r²SCAN with HSE06 band edges run on Na3AgO2 in Ibam, #72, substitutional holmium impurity at the sodium site, crystallographic site 4a located at 0, 0, 0.25 (remark: further charges may be stable; 4f levels left out) finished: (1+/0) level's depth below the conduction band minimum = 0.16 eV
r²SCAN+rVV10 run on monoclinic Ag2BaGeS2Se2 in C2 finished: rms atomic displacement of silver per Cartesian direction at 298 K = 0.171 Å, rms atomic displacement of barium per Cartesian direction at 298 K = 0.116 Å, rms atomic displacement of germanium per Cartesian direction at 298 K = 0.101 Å, rms atomic displacement of selenium per Cartesian direction at 298 K = 0.115 Å, rms atomic displacement of sulfur per Cartesian direction at 298 K = 0.116 Å
r²SCAN+rVV10 run on 2D heterostructure PtSeS/PbFI finished: interfacial dipole step ΔV = 0.149 eV
HSE06 run on a-Hf–O (33.3 at.% Hf and 66.7 at.% O), substitutional Rh impurity at the Hf site (Rh_Hf) (remark: this method missed its lab check; a learned potential made the glass) finished: SD of vertical charge transition level from E_VBM across defect sites (q: 0 → +1) = 0.15 eV, SD of vertical charge transition level from E_VBM across defect sites (q: 0 → -1) = 0.22 eV, SD of vertical charge transition level from E_VBM across defect sites (q: -1 → 0) = 0.25 eV, SD of vertical charge transition level from E_VBM across defect sites (q: -1 → -2) = 0.67 eV, SD of vertical charge transition level from E_VBM across defect sites (q: -2 → -1) = 0.22 eV
r²SCAN+rVV10 run on C2/c ZnSiO3(100) on a Fd-3m C(111) substrate finished: shortest film–substrate distance = 2.28 Å
HSE06 run on I-42d ZnSnAs2(100) on I-42d CdSnAs2(100), fit 2 (remark: not checked against measurements) finished: valence band lineup (ZnSnAs2 measured from CdSnAs2) = 0.02 eV
r2SCAN run on BaMg2Si2O7 in C2/c, at 300 K finished: median mean free path of heat-carrying phonons = 10 nm, median lifetime of heat-carrying phonons = 2.7 ps
r²SCAN+U run on TbVO3 in P21/c finished: elastic constant C46 = 1.7 GPa
r2SCAN run on diamond-cubic germanium, Al–In complex (Al_Ge–In_Ge) finished: (0/1-) level relative to the valence band maximum = 0.04 eV, (1-/2-) level relative to the valence band maximum = 0.28 eV
r²SCAN+SOC run on orthorhombic Ba3P4 in Fdd2, p-type transport (remark: The undoped crystal's own electrons and holes change the coefficient by 10 μV/K or more up to 10¹⁸ per cm³ at 600 K and up to 10¹⁹ at 900 K, and the second set's often at heavier doping and lower temperature too. Those values, of which some even have their sign reversed, hang on the gap, and on giving electrons and holes the same relaxation time. r2SCAN usually makes a gap too narrow. HSE06 gives these bands a gap of 1.09 eV) finished: maximum power factor divided by relaxation time at 300 K = 7.3 ×10¹⁰ W/(m K² s)
r²SCAN+U+rVV10 run on triclinic Cl8Fe2Os in P-1 finished: m*e (∥ layers) = 18 mₑ, electron effective mass mn* (density of states) = 15 mₑ, Nc at 300 K = 1.4e+21 cm^-3, energy of the next same-spin conduction band above the lowest conduction band = 0.28 eV, effective mass of holes = 8.6 mₑ, in-plane hole effective mass = 13 mₑ
r2SCAN run on HgZn3S4 in Pmn21 finished: polaron effective mass mp* (holes) = 1.1 mₑ
HSE06+SOC run on MgO in P63/mmc, electrons finished: Seebeck coefficient at 300 K and a carrier concentration of 1e+18 cm⁻³ = -379 μV/K, Seebeck coefficient at 300 K and a carrier concentration of 1e+19 cm⁻³ = -192 μV/K, Seebeck coefficient at 300 K and a carrier concentration of 1e+20 cm⁻³ = -61 μV/K
HSE06+SOC run on orthorhombic Mg2O4Pd in Cmmm, p-type transport finished: Seebeck coefficient at 900 K and a carrier concentration of 1e+18 cm⁻³ = 812 μV/K, Seebeck coefficient at 900 K and a carrier concentration of 1e+19 cm⁻³ = 614 μV/K, Seebeck coefficient at 900 K and a carrier concentration of 1e+20 cm⁻³ = 418 μV/K, Seebeck coefficient at 900 K and a carrier concentration of 1e+21 cm⁻³ = 239 μV/K
r²SCAN+SOC run on tetragonal Fe3Ta2Y in P4/mmm finished: Y orbital magnetic moment (spin quantization axis along c) = -0.005 μ_B, mL(Y) with spins along the a direction = 0.001 μ_B
r2SCAN run on Ba3SrGa2 in Pmc21 finished: EFG Vzz (Sr) = 0.99 ×10²¹ V/m², asymmetry parameter η of the Sr EFG tensor = 0.50, magnitude of e²qQ/h at the Sr site = 7.30 MHz, Sr NQR frequency ν_NQR (highest line) = 1.19 MHz